With r2SCAN, we obtain for iron-site copper (site 2 of 2) in intermetallic Mn₃Fe₄ [R3] (site fraction 1/20) (remark: doubtful) a D(E) averaged from about 0.4 eV below to about 0.4 eV above EF of 0.754 states/eV per atom, a near-EF spin polarization of -40.67 %, a total magnetic moment per cell of 82.15 μB and a largest atomic spin magnetic moment of 3.749 μB.
Calculations on the (001) surface plane of NbCoGe (niobium cobalt germanide) [Pnma] (film thickness 14.2 Å) with r2SCAN yield a calculated electronic band gap of 0.00 eV.
Calculations on manganese-site copper in BaMnFeAs₂ (barium manganese iron arsenide) [I4̄m2] (site fraction 1/5) with r2SCAN yield a unit cell dimension a of 4.105 Å, a c-axis length of 13.23 Å, a mean distance between the dopant and its 4 nearest neighbours of 2.468 Å and a relative change in volume per atom of 0.078 %.
Calculations on the (101̄0) surface plane of Ta₂C (tantalum carbide) [P3̄1m] (film thickness 17.1 Å) with SG4 (remark: doubtful: it includes the strain energy of another functional's geometry) yield a γ_surf of 3.72 J/m2.
With HSE12s, we obtain for the (001) surface of Ba2Si [Pnma] (5.0 Å film) an ionization potential of 1.76 eV.
With HSE06, we obtain for the (010) surface plane of ordered Cd₀.₂₅Zn₀.₇₅Te [Cm] (film thickness 6.5 Å) a calculated electronic band gap of 2.44 eV.
With PBEsol, we obtain for the (010) surface plane of Gd₂Si₂O₇ [P2₁/c] (film thickness 5.5 Å) a mean nearest-neighbor separation of 1.737 Å, a film thickness t from the outermost nuclear positions of 4.207 Å and a minimum distance between any two atoms of 1.621 Å.
With r2SCAN, we obtain for a neutral F interstitial in Sn2GeSiO8 [Imm2] (36-atom cell, from the pure elements) a defect formation enthalpy ΔHf of 1.44 eV.
With r2SCAN, we obtain for titanium-site zirconium in Ti₄Co₇Ge₆ (titanium cobalt germanide) [Im3̄m] (site fraction 1/8) a substitutional energy of -0.34 eV.
Calculations on titanium-site zirconium in TiV₃In₂C₂ (titanium vanadium indium carbide) [P3m1] (site fraction 1/4) with HSE06 yield a D(E) averaged from about 0.4 eV below to about 0.4 eV above EF of 0.413 states/eV per atom.
With r2SCAN+SOC, we obtain for intermetallic BaCa₂Au₂ [Cmc2₁] (remark: doubtful: it includes the strain energy of another functional's geometry) a formation energy per atom of -0.68 eV atom⁻¹.
Calculations on nickel-site antimony in 2H-BaNiO₃ (site fraction 1/12) with PBE0 (remark: doubtful: the run may have ended in a false, metastable or unconverged electronic or spin state) yield a calculated largest gap near EF of 2.524 eV and a calculated energy of the lowest unoccupied state relative to the highest occupied state of 0.000 eV.
With optB88-vdW, we obtain for the (110) surface of CuAsO4 [I41md] (9.0 Å film) a γ_surf of 0.66 J/m2.
With PBEsol, we obtain for an ultrathin sheet of WSTe (remark: doubtful) an ionization potential of 5.78 eV.
With r2SCAN+D4, we obtain for the (110) surface of Cs2Ga2As2O [C2/m] (3.8 Å film) a calculated Eg^dir of 1.778 eV.
With rVV10, we obtain for an ultrathin sheet of MoNCl₃ [P1̄] (1L) a cleaving energy of 0.21 J/m2.
With r2SCAN, we obtain for a neutral oxygen vacancy defect in Ba₂ScTiO₆ (barium scandium titanium oxide) [Fm3̄m] (30-site supercell) a D(E) averaged from about 0.4 eV below to about 0.4 eV above EF of 0.403 states/eV per atom, a near-EF spin polarization of -23.76 %, a total magnetic moment per cell of 0.919 μB and a largest atomic spin magnetic moment of 0.106 μB.
Calculations on an ultrathin sheet of TiSn₄Se₁₀ (titanium tin selenide) [C2/m] (thickness of 2 layers) with HSE06+D3 yield a mean nearest-neighbor separation of 2.650 Å, a distance between the outermost atomic planes of 9.550 Å and an average interlayer distance d of 6.340 Å.
With PBEsol+DMFT, we obtain for Co substituting for Pt in Pt2B [P63/mmc] (1 in 16) a largest paramagnetic-state d-shell local moment at long times of 1.447 μB and a maximum instantaneous local moment of a d shell of 1.819 μB.
Calculations on lithium-site niobium in ferroelectric LiTaO₃ (site fraction 1/8) with r2SCAN+D3(BJ) yield a substitutional energy of 3.52 eV.
Calculations on Sn substituting for P (next to 4 In) in In3Ga4P4As3 [R3m] (1 in 12) with r2SCAN+rVV10 (remark: doubtful: the moment doesn't fit the electron count, so bands are partly filled on this k-mesh) yield a total magnetic moment per cell of 0.547 μB and a largest atomic spin magnetic moment of 0.088 μB.
With r2SCAN+rVV10, we obtain for the (110) surface plane of ZrPbO₄ (zirconium lead oxide) [I4₁md] (film thickness 7.4 Å) an ionization potential of 7.88 eV.
Calculations on a neutral phosphorus interstitial in Ca₃BPO₃ [P6₃/mmc] (48-atom host supercell, chemical potentials taken from the elemental phases) with MACE-MPA-0 (machine-learned potential) yield a defect formation enthalpy ΔHf of 0.74 eV.
With r2SCAN, we obtain for the (100) surface of RbMgBi [P4/nmm] (12.4 Å film) an EA of 2.71 eV.